Within HSE06@PBE, the (100) surface of orthorhombic MgSiN2 (space group Pna21) (8.0 Å film) is found to have a calculated energy band gap of 3.38 eV. As measured, bulk MgSiN2 (Pna21) has a band gap of 5.6 eV (X-ray emission and absorption).